Computed values

Calculations on Pt3Cu in Cmmm with DFT-r2SCAN yield a shear modulus of 87 GPa and a tensile modulus of 234 GPa.

Calculations on rhombohedral Mg₄Se₃S in R3m, #160 with Boltzmann equation in r2SCAN yield a coherence fraction κ_C/(κ_P + κ_C) at room temperature from r2SCAN BTE calculations of 0.97 %, a lattice thermal conductivity anisotropy ratio κ_max/κ_min at room temperature (BTE, r2SCAN) of 1.47, a minimum over directions of the lattice thermal conductivity κ_l at room temperature from r2SCAN Boltzmann transport of 12.90 W/mK, an average frequency-normalised phonon linewidth at room temperature (Boltzmann transport, r2SCAN) of 0.72 % and a r²SCAN-calculated mean κ_ph at room temperature of 16.95 W/mK.

With DFT-HSE06, we obtain for triclinic SrI₄ in P1̄, #2 a calculated minimum direct energy gap of 2.45 eV and a calculated electronic band gap E_g with SOC included of 2.23 eV.

With DFT-r2SCAN, we obtain for orthorhombic NbMoB₃ in Cmcm, #63 a formation energy from the elements of -0.67 eV atom⁻¹.

Calculations on rhombohedral Rb₃Ag₃As₂ in R3̄m, #166 with r2SCAN+rVV10 yield a magnetization M of 0.00 Bohr magnetons per atom.

With AMSET without the carriers' screening of phonons (r2SCAN's bands fitted to HSE06's, with spin-orbit coupling), we obtain for M'-type yttrium tantalate a hole mobility at 600 K (AMSET) of 1 cm² V⁻¹ s⁻¹, a peak thermoelectric power factor (PF) for holes calculated with AMSET at 600 K of 2.4 μW/(cm K²), a Seebeck coefficient calculated with AMSET at 600 K and a hole concentration of 10¹⁹ cm⁻³ of 480 μV K⁻¹, a ZT_max (p-type, T = 600 K, κ_ph assumed) of 0.13, an AMSET hole mobility along the second-best axis at 600 K of 1 cm² V⁻¹ s⁻¹ and an intrinsic hole–polar-phonon scattering rate at 600 K of 472.0 per ps.

Calculations on monoclinic NiPt₃Si₄ in P2₁/m, #11 with DFT-r2SCAN yield a bulk elastic modulus of 189 GPa.

Calculations on orthorhombic SrBi₄Ti₄O₁₅ (strontium bismuth titanate) in Cmc2₁, #36 with r2SCAN with independent particles and HSE06's gap, at long wavelengths yield an independent-particle birefringence Δn in the long-wavelength limit of 0.057 and an independent-particle refractive index in the long-wavelength limit of 2.31.

Calculations on orthorhombic Ba₃Cu₂O₅ in Immm, #71 (gap: HSE06, wavelength: 277, period: 76, width: 23, height: 114) with r2SCAN with the gap of HSE06, with independent particles yield a n_film(277 nm) of 1.81 and an extinction coefficient k of the film at 277 nm of 0.46.

With r2SCAN+rVV10, we obtain for monoclinic CuIn₂AsTe₂ in Cc, #9 a magnetization M of 0.00 Bohr magnetons per atom.

Calculations on tetragonal CaScBi in I4/mmm, #139 with DFT-r2SCAN yield a bulk elastic modulus of 47 GPa.

With DFT-r2SCAN, we obtain for SrMo2O4(AsO4)2 in P21/c a calculated band-gap energy of 3.13 eV.

With DFT-HSE06, we obtain for double perovskite Cs2AgAsCl6 in Fm-3m a calculated minimum direct energy gap of 3.24 eV.

With DFT-HSE06, we obtain for Sr₃Sc₂Ge₃O₁₂ garnet an average volume per atom of 13.1 Å3/atom.

Calculations on Lu2MnSe4 in Fd-3m with DFT-r2SCAN (remark: with a gain too small to trust) yield a spin rotation per unit length along the spiral propagation direction of 112 ° per nm, a spin-spiral period length 2π/q of 32 Å and an angle away from parallel or antiparallel alignment for the spiral's nearest rotating spins of 45 degrees.

Calculations on cubic PbSe₂ (lead diselenide) in Fd3̄m, #227 with DFT-r2SCAN yield a phonon mean-free-path at a normalised accumulated thermal conductivity of 0.5 at room temperature (Peierls–Boltzmann equation, r²SCAN) of 14.1 nm and a four-phonon contribution to the total scattering rate of heat-carrying phonons at room temperature (BTE, r2SCAN) of 11.4 %.